## LiBe2(BO3)F2 (P1)
HSE06 results
theoretical least direct gap: 8.49 eV

## LuGaO2 (P6_3/mmc)
HSE06 results
theoretical least direct gap: 2.23 eV

## TlCaF3 (R3c)
HSE06 results
theoretical least direct gap: 5.71 eV
density: 5.57 g/cm³
energy above competing phases: 21 meV/atom

## Rb2MnBr4 (I4/mmm)
HSE06 results
theoretical least direct gap: 4.92 eV

## CsAu3Se2 (P-3m1)
HSEsol results
theoretical least direct gap: 2.78 eV
density: 7.95 g/cm³
energy above competing phases: -38 meV/atom

## Hg2I3Br (Pmm2)
HSE06 results
theoretical least direct gap: 1.96 eV

## MgSO4 (I-4)
HSE06 results
theoretical least direct gap: 7.40 eV
density: 1.89 g/cm³
energy above competing phases: 13 meV/atom
expt.: MgSO4 (Cmcm): density 2.93 g/cm³

## CoMnF4 (P2)
r2SCAN+U results
theoretical least direct gap: 3.43 eV

## cadmium chromate (CdCrO4) (I4_1/amd)
PBE results
theoretical least direct gap: 2.09 eV

## MnTiO3 (R3c)
HSE06 results
theoretical least direct gap: 3.18 eV

## RbKO (P-62m)
HSE06 results
theoretical least direct gap: 3.29 eV

## BaPdCl4 (Pbcn)
r2SCAN+rVV10 results
theoretical least direct gap: 1.49 eV

## Cu2PtCl6 (C2/m)
HSE06 results
theoretical least direct gap: 2.28 eV

## Cs2Au2ZnAs2 (C2/m)
HSE06 results
theoretical least direct gap: 2.52 eV

## FeTcO3 (P-1)
r2SCAN+U results
theoretical least direct gap: 1.26 eV

## CaTiO3 (R-3c)
HSE06 results
theoretical least direct gap: 3.89 eV
expt.: CaTiO3 (orthorhombic perovskite, Pnma): smallest direct gap 3.5 eV (Gamma-Gamma, approximate)

## Pb2AuReO6 (P-1)
HSE06 results
theoretical least direct gap: 3.22 eV

## thorium brannerite (ThTi2O6)
HSE06 results
theoretical least direct gap: 4.94 eV

## NaAl(CO3)(OH)2 (Imma)
HSE06 results
theoretical least direct gap: 7.26 eV

## elpasolite cesium silver bismuth chloride
HSEsol results
theoretical least direct gap: 3.77 eV
density: 4.31 g/cm³
energy above competing phases: -14 meV/atom

## KFe4RuO8 (P-31m)
r2SCAN+U results
theoretical least direct gap: 0.73 eV

## Ag2ZnTe2 (P4_2/nmc)
HSE06 results
theoretical least direct gap: 0.31 eV

## cesium hexafluoroantimonate (CsSbF6) (Fm-3m)
HSE06 results
theoretical least direct gap: 8.18 eV
density: 2.58 g/cm³
energy above competing phases: 6 meV/atom

## Na2CoO3 (Cmc2_1)
HSE06 results
theoretical least direct gap: 3.01 eV
density: 2.98 g/cm³

## Mg3SiS4Br2 (I4_1/amd)
HSE06 results
theoretical least direct gap: 1.38 eV

## CoFe2Se4 (I-4)
HSE06 results
theoretical least direct gap: 1.83 eV

## Fe2GaMoO6 (R3)
HSE06 results
theoretical least direct gap: 1.41 eV
density: 6.00 g/cm³

## (C4H4N2)(Br2) (C2/m)
r2SCAN+D4 results
theoretical least direct gap: 2.86 eV

## KPaF6 (Fm-3m)
HSE06 results
theoretical least direct gap: 7.04 eV

## LaHoSeS2 (Pnma)
PBE results
remark: 4f levels left out
theoretical least direct gap: 2.09 eV

## Se3Br2 (C2/m)
HSE06 results
theoretical least direct gap: 2.51 eV

## RbAlSi (C2/m)
HSE06 results
theoretical least direct gap: 1.12 eV